- a parallel bilayer of BN in Ab Ab stacking, at -4% biaxial strain, sites lettered from the bottom, anions in capitals: HSE06-D3(BJ) on r2SCAN+rVV10 geometries (remark: not checked against measurements; sensitive to the layer spacing, which this method didn't relax) energy relative to Ab Bc stacking 20.08 meV per unit cell